Computed values

We ran r2SCAN on an O atom (bonded to 4 Zn; 3.08 Å from the defect) at an O vacancy holding two H (charge 0; as two H on metals; the missing O was bonded to 1 Ga and 3 Zn; nearest metals Zn at 1.6 Å, Ga at 2.0 Å, Zn at 2.2 Å, Zn at 2.3 Å and Ga at 3.3 Å) in a-Ga-Zn-O (cation ratio Ga:Zn = 1:5) (remark: not checked against measurements; a learned potential made the glass; with the core hole its sign may differ) and found that its initial-state O 1s binding-energy shift (relative to its element's mean in the defect-free film) is 0.04 eV and its initial-state O 1s binding-energy shift (relative to the same atom without the defect) is 0.11 eV.
We ran HSE06 on interstitial K in zinc-blende ZnS (F-43m) (remark: a lower state may be missing; the host's gap may be too narrow; this method missed its lab check) and found that its transition level above valence band (+1/0) is 3.04 eV and its transition level below conduction band (+1/0) is 0.34 eV.
We ran rev-vdW-DF2 on SiH3 adsorbed on Si-terminated MnP-type RhSi(011) (axes b < a < c) precovered with 10.1 F per nm² (slab cell with a surface area of 1.58 nm²) (remark: this method missed its lab check on clean surfaces; the surface itself rearranges; the layer rearranges into a lower form than its reference; the layer has a lower arrangement that the search missed; may include a further rebuilding of the surface) and found that its formation energy (against SiH4(g) and H2(g)) is -1.34 eV.
We ran optB88-vdW//rev-vdW-DF2 on the reaction Ni(CH2CHCH2)(Cp)* → Ni(CH2CCH2)(Cp)* + H* on Ni-terminated δ-Ni2Si(100) (axes b < a < c) precovered with 1.9 CH2CHCH2 per nm² (slab cell with a surface area of 1.05 nm²) (remark: the same calculation in rev-vdW-DF2 missed its lab check on clean surfaces' barriers; the layer rearranges into a higher form than its reference, and a lower one may exist; close to its periodic image, so may depend on the cell's size; DFT didn't follow the whole path) and found that its energy of the transition state relative to the gas-phase reactant is -0.69 eV.
We ran r²SCAN on HSE06 geometries on the (Hf_Si + C_Si) complex in β-Si3N4 (P63/m) (charge -3, spin 1/2, about C1 symmetry, nucleus: N with 1 C at 1.38 Å, 1 Si at 1.70 Å and 1 Hf at 2.03 Å, 1.38 Å from the atom with the most spin) and found that its quadrupole coupling eQVzz/h of ¹⁴N is 2.25 MHz and its net spin on the atom (in its Voronoi cell) is 0.111 electrons.
We ran r²SCAN on HSE06 geometries on an In_Hf center in ferroelectric orthorhombic HfO2 (charge +1, spin 1, about C1 symmetry, nucleus: O with 3 Hf at 2.11 to 2.25 Å and 1 O at 2.34 Å, 4.43 Å from the atom with the most spin) (remark: a lower, rearranged state exists; the electron may be partly the host's own; in a test radical the isotropic part was over 25% off the all-electron value) and found that its isotropic ¹⁷O hyperfine coupling a is -32.5 MHz and its axial ¹⁷O hyperfine coupling b (A∥ = a + 2b) is -31.1 MHz.
When the ligand transfer F* + B(NMe2)3 → NMe2* + BF(NMe2)2, which hands NMe2 to a top Li atom (originally bonded to 5 F) on (100)-oriented LiF surface (1.18 nm² slab cell) is calculated with HSE06-D3(BJ)//r²SCAN+rVV10 (remark: not checked against measurements), the adsorption energy before reaction (negative if bound) is -0.84 eV and the reaction energy (from the separated reactants to the separated products, in the surface's lowest form found) is 2.12 eV.
We ran r2SCAN on Sb on Y's site in cubic Y2O3 (Ia-3) (on the Y site with 6 O neighbours at a mean 2.28 Å, net spin 0 μB at charge 0 and 1 μB at charge -1, in a metastable form at charge 0) (remark: one charge is never the lowest (negative U); from an extrapolated curve; such values missed their lab check) and found that its relaxation energy (charge -1, from the geometry of charge 0) is 1.97 eV.
When the recoil ejection of Al(OH) from the surface of hydroxylated α-Al2O3(0001), with 5.1 terminal OH and 5.1 bridging OH per nm² (Al(OH) launched as a whole with 14.98 eV along the outward normal, its Al having 3 bonds to surface O and lying 2.31 Å below the outermost atom, 1.37 nm² surface cell, T = 0 K, single trajectory) is calculated with r²SCAN molecular dynamics, the gain in potential energy (at 6.62 fs) is 1.82 eV, the gain in potential energy (at 13.56 fs) is 5.00 eV, the gain in potential energy (at 23.37 fs) is 8.89 eV, the gain in potential energy (at 35.37 fs) is 11.44 eV, the gain in potential energy (at 54.87 fs) is 12.51 eV and the gain in potential energy (at 80.32 fs) is 12.73 eV.
We ran HSE06 on r²SCAN geometries on an H atom (of a hydroxyl; nearest O at 0.970 and 2.38 Å; its O has Ga at 1.87 Å (which has 4 O), In at 2.37 Å (6 O)) at interstitial H (charge -1; as a hydroxyl; nearest metals Ga at 2.4 Å, In at 2.7 Å, Ga at 3.0 Å, Ga at 3.3 Å and Ga at 3.4 Å) in amorphous InGaZnO_x (In/Ga/Zn molar ratio 1/4/1) (remark: such values missed their lab check, which had only other elements; a learned potential made the glass; metals trap two of the electrons, and in HSE06 such forms are almost never as stable as charge +1; includes a lasting rearrangement of the glass) and found that its quadrupole coupling C_Q of ²H is 0.288 MHz and its field-gradient asymmetry η is 0.07.
When the edge-site Si(OH)F-Si bond of a Si10 cluster model of H-terminated Si(100), oxidized in water by a CH3CO3H + HF mixture (1 mol dm⁻³ preassociated etchant, 3 further water molecules treated explicitly, oxidation in more than one elementary step) is calculated with PBE0-D3(BJ)/SMD//B3LYP-D4 (remark: this method missed its lab check), the Gibbs energy of the reactant complex relative to the separated reactants (25 °C) is 11.3 kJ/mol, the Gibbs energy of the first intermediate relative to the separated reactants (adduct, 25 °C) is 45.2 kJ/mol, the Gibbs energy of the second intermediate relative to the separated reactants (adduct, 25 °C) is 38.5 kJ/mol, the Gibbs energy of the third transition state relative to the separated reactants (Si-O forms, Si-Si breaks, O-O breaks and 4 H transfers, 25 °C) is 51.5 kJ/mol and the Gibbs energy of the product complex relative to the separated reactants (25 °C) is -496.2 kJ/mol.
When the gas-phase dissociative electron attachment e⁻ + MgCp(tBu) → Mg(tBu)⁻ + Cp is calculated with PBE0-D3(BJ)//ωB97X-D3(BJ) (remark: not checked against measurements), the thermochemical threshold energy at 0 K is 2.48 eV.
When decohesion at a (111) layer of phosphorus atoms substituting for rhodium in Rh (Fm-3m) (Γ_P = 4.0 nm⁻² (1 per 4 primitive 2D cells), cell charge q = 0, cleaved between atomic planes spaced by 2.19 Å) is calculated with r2SCAN (remark: this method missed its lab check), the change in the relaxed work of separation per P atom (its segregation energy from the crystal to the new surface, negative if it embrittles) is -1.35 eV and the relative change in the relaxed work of separation (from the pure crystal's) is -19.0 %.
When the reaction N2H4* → 2 NH2* on Ru(0001) precovered with 1.9 (MeCp) per nm² (1.59 nm² cell) is calculated with harmonic transition-state theory on rev-vdW-DF2 (remark: this method missed its lab check on clean surfaces' barriers), the log10 of the forward rate constant in s⁻¹ (200 °C) is 9.7, the log10 of the forward rate constant in s⁻¹ (300 °C) is 10.1, the log10 of the forward rate constant in s⁻¹ (400 °C) is 10.4 and the log10 of the backward rate constant in s⁻¹ (300 °C, per site at unit coverages) is -6.3.
When C2H5SH(ads) on clean Ag(111) (molecular adsorption, coverage 0.87 nm⁻²) is calculated with r²SCAN+rVV10, the shortest bond from adsorbate S to surface Ag is 2.66 Å and the largest change in S-C bond length on adsorption is 0.011 Å.
When monoclinic (P21/c) ZrO2 with Y on 6.25% of the cation sites and Mo on 3.12% of the cation sites (stress-free, one quasi-random Zr29Y2MoO64 cell) is calculated with LDA (remark: not checked against measurements), the energy relative to the polar Pca21 phase is -32.0 meV per formula unit.
When a Si atom (bonded to H and 3 Cl, and to Ta of the surface) of intact adsorbed SiHCl3 on TaN(100) (cubic, clean, distorted) (surface concentration Γ = 0.65 nm⁻²) is calculated with RPBE ΔSCF on r²SCAN+rVV10 geometries (remark: its lab check passed, but had no case like this; the thin slab distorts; the surface is metastable, as it has a lower form; partly dissociated, with a bond stretched by over 18%; the slab is probably too thin, so it may be 0.4 eV off; at best metastable, as a reacted form is lower), the core-level Si 2p3/2 binding energy (from the Fermi level, calibrated to one measured line) is 101.22 eV.
We ran TASK on a C vacancy with added 3 H near the interface of SiO2 on the polar faces of 4H-SiC (distance from interface 1 3.8 Å, within 4H-SiC, (0001) Si-face in contact with SiO2) (remark: one site in one model; a metastable level in HSE06; the same calculation in HSE06 missed its lab check) and found that its transition level above valence band of 4H-SiC (+3/+2) is 0.70 eV.
When H interstitial near the amorphous Al2O3/amorphous SiO2 interface (3.0 Å deep in the amorphous Al2O3 measured from interface #1, number of bonds: 1 to O for charge +1 e, 2 to Al for charge -1 e) is calculated with HSE06 (remark: one site in one model; shallow levels aren't counted; its depth differs with its charge), the stable charge with the Fermi level at the VBM of amorphous Al2O3 is 1 e and the stable charge with the Fermi level at the CBM of amorphous Al2O3 is -1 e.
We ran LAK + Landauer transport on the fcc Rh(111)/TaN(111)/fcc Rh(111) junction with 7 atomic layers of N-terminated rock-salt TaN (films in order from the bottom, supercell of 4/3/4 surface cells, strained ≤ 0.1% to match, close-packed rows of each film at 30° then 30° to those of the film below, no misorientation between the two leads) (remark: the same calculation in r2SCAN missed its lab check on sharp joins of pure metals; an idealized interface; a layer is distorted or partly rebuilt) and found that its specific resistance is 19.6 fΩ m², its mean electron reflection probability is 97.8 % and its Landauer conductance per area is 0.04977 ×10¹⁵ S/m².
When an O atom (bonded to 4 Ga; 3.15 Å from the defect) at an O vacancy (charge +2; the missing O was bonded to 3 Ga; nearest metals Ga at 1.8 Å, Ga at 2.0 Å, Ga at 2.3 Å, Ga at 2.5 Å and Ga at 3.2 Å) in amorphous In-Ga oxide (In:Ga = 1:5) is calculated with r2SCAN (remark: not checked against measurements; a learned potential made the glass; includes a lasting rearrangement of the glass; without the cell's charged background, about 0.2 eV higher per unit of positive charge; with the core hole its sign may differ), the initial-state O 1s binding-energy shift (relative to its element's mean in the defect-free film) is 0.73 eV and the initial-state O 1s binding-energy shift (relative to the same atom without the defect) is -0.16 eV.
When a Zn atom (bonded to 4 O; 2.36 Å from the defect) at interstitial H (charge +1; as a hydroxyl; nearest metals Zn at 2.4 Å, Zn at 2.5 Å, In at 2.6 Å, In at 2.9 Å and Zn at 2.9 Å) in a-In-Zn-O (cation ratio In:Zn = 1:3) is calculated with LAK on r²SCAN geometries (remark: such values missed their lab check; a learned potential made the glass; includes a lasting rearrangement of the glass), the quadrupole coupling C_Q of ⁶⁷Zn is 26.2 MHz.
When the reaction CuCl2* + TMEDA(g) → CuCl2(TMEDA)* (TMEDA = tetramethylethylenediamine) at a top Cu atom (originally bonded to 3 O) on clean CuO(111) slab (1.39 nm² slab cell) is calculated with r²SCAN+rVV10 (remark: not checked against measurements; a state may be metastable; another spin state is close in energy; r2SCAN+rVV10 distorts this crystal's cell), the reaction energy of the ligand's uptake is -1.05 eV.
We ran r2SCAN on Ti at the Ir/TiN coincidence phase boundary with (111) planes facing each other and N-terminated TiN (one solute per 1.02 nm² of interface, lattice-matched at 16:13 surface cells with a 13.9° twist, mismatch strain of 0.8% and 0.8% taken up by TiN) (remark: this method missed its lab check; an idealized interface, with no sites tried inside the TiN) and found that its Rice-Wang change in the work of separation per solute atom (negative if embrittling) (solute on the TiN fracture surface) is 0.65 eV and its change in the work of separation per area (solute on the TiN fracture surface) is 0.10 J/m².
We ran r²SCAN+rVV10 on a surface F atom (bonded to 3 Zn; 1.2 Å below the adsorbate-free surface's top heavy atom) beside reacted ClF3 (split into ClF2 (on O and Zn) and F (on Zn)) on fluorinated wurtzite ZnO(10-10) with 11.9 F per nm² (surface concentration Γ = 0.75 nm⁻²) (remark: the surface is metastable, as it has a lower form; other products may be lower) and found that its shortest bond length F-Zn is 1.90 Å and its longest bond length F-Zn is 2.17 Å.
When Si–N bond scission by aqueous HF/HCl in the SiN_x model cluster Si(NH2)2(OH)-NH2 (1 M pre-complexed etchant, +3 explicit H2O, associative route) is calculated with r²SCAN-D4/SMD//B3LYP-D4 (remark: this method missed its lab check; the change with temperature is unreliable; ωB97M-V's Si-N barriers are far below those from measured etch rates), the log10 of the Eyring rate per bond in s⁻¹ (80 °C, 1 mol/L of preassociated etchant) is 7.8.
We ran r2SCAN on an O atom (bonded to 4 Zn; 2.78 Å from the defect) at an O vacancy (charge +2; the missing O was bonded to 2 In and 2 Zn; nearest metals Zn at 2.2 Å, Zn at 2.7 Å, In at 2.8 Å, In at 3.0 Å and Zn at 3.1 Å) in a-In-Zn-O (cation ratio In:Zn = 1:2) (remark: not checked against measurements; a learned potential made the glass; without the cell's charged background, about 0.2 eV higher per unit of positive charge; with the core hole its sign may differ) and found that its initial-state O 1s binding-energy shift (relative to its element's mean in the defect-free film) is 0.47 eV and its initial-state O 1s binding-energy shift (relative to the same atom without the defect) is 0.22 eV.
When the conversion of adsorbed Al(C2H5)3 and adsorbed RuCl2(CO)3 into adsorbed Al(C2H5)3Cl and adsorbed RuCl(CO)3 on Al/Ru-terminated RuAl(110) is calculated with optB88-vdW//rev-vdW-DF2 (remark: this method puts whole depositions too far uphill; a bond is so stretched that an adsorbate may be little more than its pieces), the reaction energy (each species adsorbed separately) is 0.15 eV.
We ran PBE0-D3(BJ)/SMD//B3LYP-D4 on H3O⁺-assisted cleavage of the W–N bond in WO2(OH)-NHWO2OH (a model cluster for the oxidized tungsten nitride surface) by HF in water (3 additional explicit water molecules, 1 M pre-associated etchant, alternative to the lowest pathway found, incoming group binds to the metal first) (remark: this method missed its lab check; the metal has fewer neighbors than in many solids, so may react far more easily than its film; the metal may hold too few waters; ωB97M-V's barriers on metals are below measured ones; forms with a further bridge, which can be much lower, were left out) and found that its Gibbs energy barrier at 25 °C (largest rise from the reactants or any minimum reached first) is 27.2 kJ/mol.
When gaseous BMe2(CH2Ph) (name: (benzyl)dimethylborane) is calculated with ωB97X-D3(BJ), the Hirshfeld charge on the B atom is 0.20 e, the Hirshfeld charge on each methyl ligand is -0.07 e and the Hirshfeld charge on the benzyl ligand is -0.07 e.
We ran transition-state theory on rev-vdW-DF2//r²SCAN+rVV10 on the etch step (*Si)2(*SiH)Si(NH2) + HF(g) + HF(g) → (*Si)2SiF(NH2) + *SiH2 + HF(g) (HF breaking the Si-Si dimer bond, with a second HF as the proton's relay) on Si(100)-(2×1), with one NH2 and one H on each dimer, and every NH2 on the same side of the row (1.18 nm² cell) (remark: r2SCAN+rVV10 missed its lab check on barriers; a higher saddle may lie on the way; the relay never takes the proton) and found that its log10 of the rate constant of crossing the barrier in s⁻¹ (from the adsorbed state, 25 °C) is -14.8, its log10 of the rate constant of crossing the barrier in s⁻¹ (from the adsorbed state, 250 °C) is -2.1 and its log10 of the rate constant of crossing the barrier in s⁻¹ (from the adsorbed state, 600 °C) is 4.7.
We ran HSE06 on a Ni_i center in MgZnSe2 (P-4m2) (alloy with ordered site occupancies) (remark: a lower state may be missing; less sure for a partly filled d or f shell; the host's gap may be too narrow; this method missed its lab check) and found that its transition level above valence band (+2/+1) is 0.42 eV, its transition level below conduction band (+2/+1) is 2.53 eV, its transition level above valence band (+1/0) is 2.36 eV and its transition level below conduction band (+1/0) is 0.59 eV.